Compound	Symmetry	Theory	Result
Ni4Sn3Sb	Pmm2	r²SCAN+rVV10	magnetization M 0.00 μB per atom
Be2GaGe2N5	Cmc2_1	HSEsol	V/N 9.4 Å^3/atom